| compound | symmetry | system | theory | remark | result |
|---|---|---|---|---|---|
| monoclinic HfO<sub>2</sub> | P2<sub>1</sub>/c, no. 14 | Sn<sub>Hf</sub>-Lu<sub>Hf</sub> associate, charge 0, spin 1/2, about C1 symmetry, nucleus: O with 3 Hf at 2.04 to 2.13 Å, 2.79 Å from the atom with the most spin | DD-PBE0 on HSE06 geometries | - | isotropic ¹⁷O hyperfine coupling a -2.94 MHz; axial ¹⁷O hyperfine coupling b (A∥ = a + 2b) -3.76 MHz; quadrupole coupling eQVzz/h of ¹⁷O 0.75 MHz; net spin on the atom (in its Voronoi cell) 0.020 electrons |
| a free-standing (110) film of 12 cation layers cut from anatase (I41/amd) TiO2 | - | with 3 H2O taken up on each face per 25 Å² cell | r2SCAN+rVV10 | not checked against measurements; some molecules are loosely bound and turn easily; sensitive to the arrangement of H | mean bond length in cation layer 1 (counted from the face with the higher vacuum level) 1.931 Å; mean bond length in cation layer 2 (counted from the face with the higher vacuum level) 1.949 Å; mean bond length in cation layer 3 (counted from the face with the higher vacuum level) 1.944 Å; mean bond length in cation layer 4 (counted from the face with the higher vacuum level) 1.945 Å; mean bond length in cation layer 5 (counted from the face with the higher vacuum level) 1.945 Å; mean bond length in cation layer 6 (counted from the face with the higher vacuum level) 1.945 Å |
| zinc-blende BN | - | B<sub>N</sub> center, total magnetization (μB): 1 for q = -1, 0 for q = -2 | HSE06 + one-dimensional multiphonon theory | the carrier changes its orbital on the way; from an extrapolated curve; other routes probably dominate; such values missed their lab check badly, and real capture can be far faster | direct multiphonon capture cross-section at 300 K (hole capture at charge -2) 1.8e-23 cm²; direct multiphonon capture cross-section at 150 K (hole capture at charge -2) 3.2e-23 cm²; direct multiphonon capture cross-section at 450 K (hole capture at charge -2) 1.8e-23 cm²; direct multiphonon capture coefficient at 300 K (hole capture at charge -2) 2.1e-16 cm³/s; activation energy of the capture cross-section near 300 K (hole capture at charge -2) -0.01 eV |
| CH<sub>3</sub>OH(ads) → CH<sub>3</sub>O(ads) + H(ads) on Mo(321) at a CH<sub>2</sub>CHCH<sub>2</sub> precoverage of 2.7 nm⁻² | - | 1.11 nm² of surface per periodic cell | rev-vdW-DF2 | - | O-H distance in the transition state (breaking bond) 1.27 Å; magnitude of the transition state's imaginary frequency (rigid slab) 1292 cm-1; net Bader charge on the adsorbate in the transition state -0.42 e; zero-point correction to the forward barrier -0.18 eV |
| CH<sub>3</sub>CH(CH<sub>3</sub>)OH(ads) on Ru(0001) with an initial acetylacetonate coverage of 2.5 per nm² | - | 1.59 nm² cell, acac: acetylacetonate | RPBE//rev-vdW-DF2 | the same calculation in rev-vdW-DF2 missed its lab check on clean surfaces; the clean surface's cell may differ in width | change in adsorption energy from the clean surface (positive if weaker) 0.23 eV |
| TiAlN2 | I41/amd | Os migration by the vacancy mechanism, an ordered alloy, on N's site, paired with a vacancy of N | r²SCAN | this method missed its lab check | activation energy of diffusion at a fixed vacancy concentration 2.31 eV |
| cyclo[CH<sub>2</sub>CH<sub>2</sub>CH<sub>2</sub>CHCH] surface species on iridium (100) | - | - | optB88-vdW//rev-vdW-DF2 | the same calculation in rev-vdW-DF2 missed its lab check | adsorption energy (negative if bound) -1.79 eV; formation energy (against CH4(g) and H2(g)) 3.02 eV |
| amorphous Si2N2O with 1.7 NH2, 3.4 OH and 3.4 NH per nm² | - | etch step (*NH)(*O)SiF2 + H2O(g) → (*NH)SiF2(OH) + *OH (H2O breaking the Si-O back bond; once the site has reacted with 1 HF), at the Si that starts bonded to F at 1.58, F at 1.60, O at 1.62 and N at 1.68 Å, whose 1.62 Å bond breaks, 1.18 nm² cell | rev-vdW-DF2//r2SCAN+rVV10 | r2SCAN+rVV10 missed its lab check on barriers; a higher saddle may lie on the way; its edge-sharing tetrahedra may be unusually reactive; one patch of a glass that a learned potential made; one site of one small amorphous model; the surface is metastable, as it has a lower form | activation barrier (from the adsorbed state) 1.70 eV |
| hydroxylated α-Al2O3(0001), with 15.3 bridging OH per nm² | - | band of the O-H stretch of weakly hydrogen-bonded OH bonded to two Al (one mode per cell) at the reacting site before the step O-MoCl4* + H2O → O-MoCl3(OH)* + HCl (earlier: MoCl5 binds at O-H and loses Cl as HCl), 1.4 nm² cell | rev-vdW-DF2 | such values missed their lab check in r2SCAN+rVV10 | harmonic wavenumber 3586 cm-1 |
| Ir(CH<sub>2</sub>CCH<sub>2</sub>)* → Ir* + CH<sub>2</sub>CCH<sub>2</sub>* on the Si-terminated IrSi(011) surface (b < a < c setting) with 16.5 Si nm⁻² preadsorbed | - | 1.57 nm² of surface per periodic cell | optB88-vdW//rev-vdW-DF2 | this method puts whole depositions too far uphill; the surface itself rearranges | reaction energy (each species adsorbed separately) -1.71 eV |
| β-Si3N4(0001) with 6.0 OH and 6.0 NH per nm² | - | Ta atom (in C16H40N4Ta, which has no bond to the surface; bonded to 4 N) of reacted Ta(NtBu)(NEt2)3 (turned into C16H40N4Ta (with H from the slab, with no bond to the surface)), coverage 0.67 per nm² | PBEsol ΔSCF on r2SCAN+rVV10 geometries | not checked against measurements; the surface is metastable, as it has a lower form; other products may be lower; less sure for a transition metal in a compound | core-level Ta 4f7/2 binding-energy shift (relative to Ta bonded to 4 N in gaseous Ta(NtBu)(NEt2)3) 1.28 eV |
| amorphous indium-zinc oxide (1:2 In:Zn) | - | In atom (bonded to 6 O at 2.05 to 2.27 Å), defect-free, melt-quenched sample 6 | r²SCAN | such values missed their lab check, which had only other elements; a learned potential made the glass | quadrupole coupling C_Q of ¹¹⁵In 160 MHz; field-gradient asymmetry η 0.63 |
| reaction SiF* + H* → HF* + Si* on Co/Si-terminated CoSi<sub>2</sub>(110) | - | - | harmonic transition-state theory on optB88-vdW//rev-vdW-DF2 | the same calculation in rev-vdW-DF2 missed its lab check on barriers | log10 of the forward rate constant in s⁻¹ (200 °C, per site at unit coverages) -11.5; log10 of the forward rate constant in s⁻¹ (300 °C, per site at unit coverages) -7.2; log10 of the forward rate constant in s⁻¹ (400 °C, per site at unit coverages) -4.1; log10 of the backward rate constant in s⁻¹ (300 °C, per site at unit coverages) 6.4 |
| amorphous gallium-zinc oxide (1:2 Ga:Zn) | - | Ga atom (bonded to 4 O; 2.49 Å from the defect) at an O vacancy (charge +2; the missing O was bonded to 2 Ga and 2 Zn; nearest metals Zn at 2.1 Å, Ga at 2.2 Å, Ga at 2.5 Å, Zn at 2.6 Å and Zn at 3.1 Å) | r²SCAN | such values missed their lab check; a learned potential made the glass; includes a lasting rearrangement of the glass | quadrupole coupling C_Q of ⁷¹Ga 35.6 MHz; field-gradient asymmetry η 0.09 |
| an extra Ag atom in organosilicate glass (SiCOH) with one methyl group to each Si | - | mean over cells' lowest sites | r2SCAN+rVV10 on r2SCAN geometries | not checked against measurements; the glass is a bond-switching model; inside a band | transition level above valence band (+2/+1) -1.09 eV |
| adsorbate-free Au(111) | - | band of the umbrella of CH3 bonded to N (one mode per cell) at the reacting site after the step SiMe3(NMe2) → SiMe3* + NMe2*, cell covering 1.2 square nanometres | rev-vdW-DF2 | not checked against measurements; the real surface's full reconstruction is left out; the product may have lower forms | infrared intensity (per cell, field normal to the surface) 0.0 km/mol |